Simulation summary

We ran r2SCAN+U on Y<sub>2</sub>NiB<sub>4</sub>O<sub>10</sub> (P2<sub>1</sub>/c) and found that its C46 is 1.2 GPa.
We ran r2SCAN+rVV10 on Cs<sub>4</sub>RbNaAs<sub>2</sub> (P-6m2) and found that its electron effective mass m* is 0.20 m_e.